When a near-interface O vacancy with incorporated F in the HfO2/Si(001) stack (6.5 Å deep in a-HfO2 from interface 1 (top (001) surface of Si)) is calculated with r2SCAN (remark: one site in one model; a lower structure may be missing; not checked against measurements), the binding energy (positive if bound) relative to interstitial F 6.0 Å into the amorphous HfO2 (Fermi level at the VBM of Si) is 2.25 eV and the binding energy (positive if bound) relative to interstitial F 6.0 Å into the amorphous HfO2 (Fermi level at mid-gap of Si) is 2.25 eV.